DFT results

formula	case	method	remark	result
Os_1 on Hf(0001)	-	PBEsol	the same calculation in r2SCAN+rVV10 missed its lab check on barriers	lowest hopping diffusion barrier 0.384 eV
InGaZnO₄ (amorphous, surface OH: 6.9 nm⁻²)	band of the bend of OH bonded to Ga (the higher in wavenumber of 2 such; one mode per cell) at the reacting site after the step O-GaMe2* + H2O → O-GaMe(OH)* + CH4 (earlier: GaMe3 binds at O-H and loses Me as CH4), supercell cross-section 1.2 nm²	r2SCAN+rVV10	such values missed their lab check in r2SCAN+rVV10; one small patch, and a learned potential made the glass; the product may have lower forms	ω_harm 934 cm⁻¹
dissociation of adsorbed Ru(acac)2(CO)₂ into Ru(CH₃C(O)CHC(CH₂)O)(acac)(CO)₂* and H* over Ru(0001) at a precoverage of 3.8 NH per nm²	1.59 nm² cell, acac: acetylacetonate	r2SCAN+rVV10//rev-vdW-DF2	the same calculation in rev-vdW-DF2 missed its lab check on clean surfaces' barriers	E_TS − E_IS, with the adsorbed reactant as initial state 0.05 eV; ΔΔE_TS (covered − clean, each vs. gas phase) 0.80 eV
GaN(0001), with OH on three in four of the top Ga atoms and H2O on the rest	F atom (in F6Mo; bonded to Mo, and to Ga of the surface; one of 2 alike) of reacted MoF6 (turned into F6MoO (with O from the slab, on Ga)), coverage 0.95 per nm²	HSE06 ΔSCF on r2SCAN+rVV10 geometries	not checked against measurements; the slab has an unscreened polarization field; the surface is metastable, as it has a lower form; other products may be lower	ΔBE(F 1s) vs. F bonded to Mo in MoF₆(g) -3.25 eV
first transition state in the aqueous oxidation of the Si-C bond of Si(OH)2F-CH3 (a cluster model of a low-k organosilicate) by H2SO5	3 further explicit waters, etchant at 1 mol/L, its parts already together, multistep oxidation; at this point: Si-O forms and 2 H transfers	B3LYP-D4/C-PCM	-	length of the Si–C bond to the leaving group 1.849 Å; imaginary frequency magnitude 309 cm⁻¹; Si-O distance (forming bond) 2.077 Å; angle of the bond being formed to the leaving-group bond 85 degrees
rutile TiO₂	substitutional rhenium impurity at the titanium site, total magnetization (μB): 1 for q = +2, 2 for q = +1, metastable minimum for q = +1	HISS	depends on the cell's size; the host also self-traps holes; from an extrapolated curve; such barriers missed their lab check, and real ones can be far lower	classical barrier to hole trapping by the defect in charge state +1, from configuration-coordinate curves 0.62 eV
SiO₂ on biaxially strained Si₀.₅Ge₀.₅(001) (in-plane lattice constant of Si)	Si dangling bond (backed by two Si and one Ge, a centre of the Pb family) with added Cl near the interface, 0.9 Å deep in Si₀.₅Ge₀.₅, measured from interface 1	r²SCAN	one site in one model; shallow levels aren't counted; a lower structure may be missing	sole stable charge state within the Si₀.₅Ge₀.₅ band gap 0.00 e
chd* → cyclo[CH₂CHCHCHCHCH]* + H* on Mo(110) with 5.3 I nm⁻² preadsorbed	1.12 nm² cell, chd: 1,3-cyclohexadiene	optB88-vdW//rev-vdW-DF2	the same calculation in rev-vdW-DF2 missed its lab check on clean surfaces' barriers; the layer rearranges into a higher form than its reference, and a lower one may exist; any barrier to entering the layer is left out	apparent activation energy relative to the gas-phase reactant -0.02 eV